Crystal	Space group	Case	Theory	Remark	Result
alpha-quartz SiO2	P3221	Ga on Si's site, charge -1	r²SCAN	-	Bader charge of O (mean over 4 atoms 1.8 Å from the defect's centre) -1.50 e; Bader charge of Si (mean over 4 atoms 3.1 Å from the defect's centre) 3.25 e; Bader charge of O (mean over 4 atoms 3.5 Å from the defect's centre) -1.63 e; Bader charge of O (mean over 2 atoms 3.6 Å from the defect's centre) -1.63 e; Bader charge of O (one atom 4.0 Å from the defect's centre) -1.63 e
TiHF(ads) → TiH(ads) + F(ads) on TiN(100) with mixed N/Ti termination	-	-	rev-vdW-DF2	-	Ti-F distance in the transition state (breaking bond) 3.86 Å; magnitude of the transition state's imaginary frequency (rigid slab) 31 cm-1; net Bader charge on the adsorbate in the transition state -0.23 e; zero-point correction to the forward barrier -0.01 eV
free pair of neutral gallium and platinum atoms	-	lowest-lying state found, unrestricted orbitals	scalar-relativistic r2SCAN	-	net number of unpaired spins (1.4 Å apart) 1; net number of unpaired spins (1.5 Å apart) 1; net number of unpaired spins (1.6 Å apart) 1; net number of unpaired spins (1.8 Å apart) 1; net number of unpaired spins (2 Å apart) 1
β-Si3N4	P63/m	interstitial Mn	DD-RSH-CAM	a lower state may be missing; the carriers may be the host's own; a charge may not be stable; this method missed its lab check	lowest stable charge -3 e
Ga_Mo in MoSi₂(101̄1) (hexagonal, Si termination, site depth 2.4 Å)	-	-	rev-vdW-DF2	this method missed its lab check on pure metals; metastable, as a structure with a displaced host atom lies lower	substitution energy (Ga taken from gaseous GaH3 minus 3/2 H2, Mo returned to solid Mo) 1.56 eV; segregation energy (from the like site 4.6 Å deep, negative if this site is favored) -0.79 eV
non-crystalline In–Ga–Zn oxide with [In]:[Ga]:[Zn] = 2:1:2	-	O atom (bonded to 1 In and 2 Zn; to 1 In, 1 Ga and 2 Zn without the defect; 3.40 Å from the defect) at interstitial H (charge +1; as a hydroxyl; nearest metals Ga at 2.4 Å, In at 2.4 Å, In at 2.7 Å, Zn at 2.8 Å and Zn at 3.0 Å)	r²SCAN	such values missed their lab check; a learned potential made the glass	quadrupole coupling C_Q of ¹⁷O 4.02 MHz; field-gradient asymmetry η 0.55
non-crystalline In–Ga–Zn oxide with [In]:[Ga]:[Zn] = 5:1:6	-	O atom (bonded to 1 In, 1 Ga and 2 Zn; 2.87 Å from the defect) at interstitial H (charge -1; as H on metal; nearest metals Zn at 1.6 Å, In at 2.0 Å, Zn at 3.0 Å, Ga at 3.1 Å and Zn at 3.2 Å)	r²SCAN	not checked against measurements; a learned potential made the glass; usually not the lowest form at this charge; without the cell's charged background, about 0.2 eV higher per unit of positive charge; with the core hole its sign may differ	initial-state O 1s binding-energy shift (relative to its element's mean in the defect-free film) 0.04 eV; initial-state O 1s binding-energy shift (relative to the same atom without the defect) -0.03 eV
the reaction CH2NH2* → CH2* + NH2* on Mo/N-terminated β-Mo2N(001)	-	-	optB88-vdW//rev-vdW-DF2	not checked against measurements; the program warned about an electronic state	reaction energy (each species adsorbed separately) -0.49 eV